At the hybrid DFT (HSE06) level, K8H3Cl4F (space group R-3m) shows a calculated band gap with spin-orbit coupling of 5.23 eV. At the DFT (r2SCAN) level, Ba5Ge3 (space group P4/ncc) shows an electrons per atom (filled shells, Ba 5p) of 6.0, a band centre from the Fermi level (filled shells, Ba 5p) of -14.18 eV, an electrons per atom (filled shells, Ge 4s) of 1.7, a band centre from the Fermi level (filled shells, Ge 4s) of -7.43 eV, an electrons per atom (filled shells, Ge 4p) of 4.1 and a band centre from the Fermi level (filled shells, Ge 4p) of -1.25 eV. At the DFT (r2SCAN) level, SrAu2In5 (space group Immm) shows a width of hyperbolic range of 0.00 eV and a mean interband ε2 from 800 to 2500 nm of 52. According to hybrid DFT (HSE06), Hg3CdCl8 (space group R-3m) has a calculated band gap of 3.4 eV.